Simulation summary

Formula & Case & Method & Remark & Result \\
\hline
Ge(111):H (1 H per top Ge) & etch step (*Ge)GeH(OH)2 + H2O(g) → *GeH + GeH(OH)3(g) (H2O breaking the last Ge-Ge back bond), 1.25 nm² cell & HSE06-D3(BJ)//r2SCAN+rVV10 with a ωB97M-V cluster correction & r2SCAN+rVV10 missed its lab check on barriers & activation barrier (from the adsorbed state) 1.73 eV; transition-state energy (relative to the separated reactants) 1.34 eV; reverse barrier (from the adsorbed products) 1.29 eV \\
bare anatase TiO2(001) & etch step COF2(g) → COF (on 1 O and 1 Ti) + F (on 1 Ti) (COF2 breaking its C-F bond), 1.28 nm² cell & ωB97M-V//r2SCAN+rVV10 & not checked against measurements; a barrierless path may exist; a higher saddle may lie on the way; the path starts from an adduct; the saddle covers only a later part of the step; the surface is metastable, as it has a lower form & activation barrier (from the adsorbed state) 0.55 eV; transition-state energy (relative to the separated reactants) -1.93 eV \\
α-cristobalite SiO$_2$(101) with a single-silanol density of 4.9 nm⁻² & reaction O-Si(NMe2)3* + H2O → O-Si(NMe2)2(OH)* + HNMe2 (co-reactant's ligand exchange; following O-H* + Si(NMe2)4 → O-Si(NMe2)3* + HNMe2; the grafted Si is bonded to one O of the surface), 1.63 nm² cell & r2SCAN+rVV10 & this method missed its lab check on barriers & activation barrier (from the adsorbed state) 1.12 eV; transition-state energy (relative to the separated reactants) 0.39 eV; reverse barrier (from the adsorbed products) 1.19 eV \\
2×2 Si(111) (adatoms plus rest atoms), clean & etch step CH3Cl(g) → CH3 (on 1 Si) + Cl (on 1 Si) (CH3Cl breaking its C-Cl bond), 1.54 nm² cell & rev-vdW-DF2//r2SCAN+rVV10 & not checked against measurements & activation barrier (from the adsorbed state) 0.42 eV; transition-state energy (relative to the separated reactants) 0.06 eV; reverse barrier 3.18 eV; overall barrier (largest rise from any state to a later one) 0.42 eV \\
bare amorphous InGaZnO4 & etch step CHF3(g) → CHF2 (on 1 O) + F (on 1 Ga), with the surface's O-Ga parted (CHF3 breaking its C-F bond), 1.16 nm² cell & rev-vdW-DF2//r2SCAN+rVV10 & not checked against measurements; a lower path may exist; one patch of a glass that a learned potential made & activation barrier (from the adsorbed state) 1.85 eV; transition-state energy (relative to the separated reactants) 1.30 eV; reverse barrier 2.96 eV \\
hydrogenated amorphous silicon carbide (a-SiC:H, 42 at.% H, Si$_{40}$C$_{44}$H$_{60}$ cell) & reaction Si-H + HBr → Si-Br + H2 of one molecule with one Si-H bond, at one 1.48 Å bond picked as typical, with the attacked Si bonded to 1 H, 1 C and 2 Si, and the leaving H to 1 Si & rev-vdW-DF2 on r2SCAN+rVV10 geometries & barely checked against measurements; the glass is a bond-switching model; other bonds change too; probably about 0.2 eV too low, to judge by coupled cluster on molecules; the highest of 2 saddles; the molecule is no longer intact at the start; a higher saddle may lie on the way & activation barrier (from the molecule's lowest state beside the bond) 1.75 eV \\
MgF$_2$ (110) surface & ligand transfer F* + AlCl2(CH3) → Cl* + AlFCl(CH3), which hands Cl to a top Mg atom (originally bonded to 5 F), 1.58 nm² cell & ωB97M-V//r2SCAN+rVV10 & r2SCAN+rVV10 missed its lab check on barriers; no saddle was found; the ligand ends on another atom & activation barrier (from the adsorbed state) 2.38 eV \\
bare monoclinic-phase ZrO$_2$($\bar{1}$11) & reaction Sn(NMe2)4 → Sn(NMe2)3* + NMe2* (dissociative adsorption), 1.33 nm² cell & rev-vdW-DF2//r2SCAN+rVV10 & r2SCAN+rVV10 missed its lab check on barriers & activation barrier (from the adsorbed state) 0.32 eV; transition-state energy (relative to the separated reactants) -2.46 eV; reverse barrier -0.01 eV; overall barrier (largest rise from any state to a later one) 0.33 eV \\
hydroxylated α-Al$_2$O$_3$(0001) surface bearing 5.1 terminal and 5.1 bridging OH per nm² & reaction O-H* + SiH(NMe2)3 → O-SiH(NMe2)2* + HNMe2 (first ligand exchange), 1.37 nm² cell & rev-vdW-DF2//r2SCAN+rVV10 & r2SCAN+rVV10 missed its lab check on barriers; a lower path may exist & activation barrier (from the adsorbed state) 0.97 eV; transition-state energy (relative to the separated reactants) 0.08 eV; reverse barrier (from the adsorbed products) 1.45 eV; overall barrier (largest rise from any state to a later one, desorption included) 0.97 eV \\
adsorbate-free W(110) & reaction Ta(NMe2)5 → Ta(NMe2)4* + NMe2* (dissociative adsorption), 1.13 nm² cell & r2SCAN+rVV10 & this method missed its lab check on barriers; a barrierless path may exist; a lower path may exist; other bonds change too & activation barrier (from the start of the path) 0.04 eV; transition-state energy (relative to the separated reactants) -2.54 eV; reverse barrier 1.04 eV; overall barrier (largest rise from any state to a later one) 0.04 eV \\
otherwise clean AlN(10$\bar{1}$0) & reaction Al(CH3)2* → AlCH3* + CH3* (decomposition of an adsorbed fragment; the group's CH3 moves to a surface Al atom that is three or more bonds from its site, and its Al atom bonds to a surface N atom that is two bonds from its site) at two bonded surface atoms (Al-H and N-Al(CH3)2), 1.23 nm² cell & rev-vdW-DF2//r2SCAN+rVV10 & r2SCAN+rVV10 missed its lab check on barriers & activation barrier 0.14 eV; reverse barrier 0.46 eV \\
hydroxylated monoclinic-phase HfO$_2$ ($\bar{1}$11), OH site density 2.3 per nm² terminal plus 2.3 per nm² bridging & reaction O-H* + Cu(dmap)2 → O-Cu(dmap)* + Hdmap (first ligand exchange; dmap = 1-dimethylamino-2-propoxo), 1.31 nm² cell & RPBE//r2SCAN+rVV10 & r2SCAN+rVV10 missed its lab check on barriers & activation barrier (from the adsorbed state) 0.33 eV; transition-state energy (relative to the separated reactants) 0.90 eV; reverse barrier (from the adsorbed products) 0.68 eV \\